Calculated properties

When CuGa2Si2 in R-3m is calculated with r2SCAN, the density is 4.80 g/cm³, the energy above competing phases is 47 meV/atom, the cohesive energy is 3.79 eV/atom and the states at Fermi level is 0.18 per eV per atom.

We ran r2SCAN on Ca5ZnO6 in C2/m and found that its density is 3.83 g/cm³, its energy above competing phases is 58 meV/atom and its cohesive energy is 5.31 eV/atom.

When orthorhombic CaPbO3 is calculated with r2SCAN+rVV10, the density is 7.24 g/cm³, the energy above competing phases is 9 meV/atom and the cohesive energy is 4.78 eV/atom.

We ran r2SCAN+U on ZrO2 in Pbcn (without spin polarization) and found that its density is 5.48 g/cm³. Experiment gives ZrO2 (phase not stated) a density of 6.1 g/cm³ (structural zirconia ceramic).

We ran r2SCAN on Au5Ge3F in P1 and found that its density is 11.63 g/cm³, its energy above competing phases is 133 meV/atom, its cohesive energy is 3.52 eV/atom and its states at Fermi level is 0.29 per eV per atom.

We ran r2SCAN on CuGaMoO5 in P4/nmm and found that its density is 4.52 g/cm³, its energy above competing phases is 159 meV/atom and its cohesive energy is 4.96 eV/atom.

We ran r2SCAN on KTc4O8 in C2/m (no spin) and found that its density is 6.26 g/cm³, its cohesive energy is 5.32 eV/atom and its states at Fermi level is 0.862 per eV per atom.

We ran r2SCAN+rVV10 on K3TiMn2As3S in Cm and found that its density is 3.16 g/cm³, its energy above competing phases is 154 meV/atom and its cohesive energy is 3.47 eV/atom.

We ran r2SCAN+U on SrZnNiO3 in Pmc21 and found that its density is 5.92 g/cm³ and its energy above competing phases is 59 meV/atom.

When NiWSiO6 in P-1 is calculated with r2SCAN+U, the density is 5.88 g/cm³ and the energy above competing phases is 70 meV/atom.

When PmTaBr8 in P-1 is calculated with r2SCAN+rVV10, the density is 5.19 g/cm³ and the energy above competing phases is 17 meV/atom.

When Cu12GeV4S16 in R3m is calculated with r2SCAN, the density is 4.05 g/cm³, the energy above competing phases is 89 meV/atom and the cohesive energy is 4.14 eV/atom.

When Ti2Ga2N in P63/mmc is calculated with r2SCAN, the density is 5.86 g/cm³, the energy above competing phases is 53 meV/atom, the cohesive energy is 5.00 eV/atom and the states at Fermi level is 0.53 per eV per atom.

We ran r2SCAN+U on MnTcF6 in P2/c and found that its density is 4.04 g/cm³ and its energy above competing phases is 23 meV/atom.

When K2CaSc2Te5 in R3m is calculated with r2SCAN, the density is 4.26 g/cm³, the energy above competing phases is 50 meV/atom and the cohesive energy is 3.84 eV/atom.

We ran r2SCAN on Y6MnTe2 in P-62m and found that its density is 5.58 g/cm³, its energy above competing phases is 6 meV/atom, its cohesive energy is 4.32 eV/atom and its states at Fermi level is 0.55 per eV per atom.

We ran r2SCAN+rVV10 on BaYAuSe3 in C2/m and found that its density is 6.14 g/cm³, its energy above competing phases is 86 meV/atom and its cohesive energy is 4.76 eV/atom.

We ran r2SCAN+rVV10 on PtOF2 in P21/c and found that its density is 9.05 g/cm³, its energy above competing phases is 5 meV/atom and its cohesive energy is 3.84 eV/atom.

When NaLaAu2As2 in Pnnm is calculated with r2SCAN+rVV10, the density is 8.61 g/cm³, the energy above competing phases is 8 meV/atom, the cohesive energy is 4.03 eV/atom and the states at Fermi level is 0.05 per eV per atom.

We ran r2SCAN on K3CoH6 in Fm-3m and found that its density is 2.25 g/cm³ and its cohesive energy is 2.43 eV/atom.

When Nb2OTe2 in P21/m is calculated with r2SCAN+rVV10, the density is 6.80 g/cm³, the energy above competing phases is 86 meV/atom, the cohesive energy is 5.44 eV/atom and the states at Fermi level is 0.31 per eV per atom.

When CeLu2MgN4 in Cmmm is calculated with r2SCAN, the density is 8.76 g/cm³, the energy above competing phases is 47 meV/atom and the cohesive energy is 5.83 eV/atom.

When Mo25Te8 in I4/m (without spin polarization) is calculated with r2SCAN+rVV10, the density is 8.78 g/cm³, the cohesive energy is 5.09 eV/atom and the states at Fermi level is 0.721 per eV per atom.

We ran r2SCAN+U on YCuO3 in R-3c and found that its density is 6.24 g/cm³.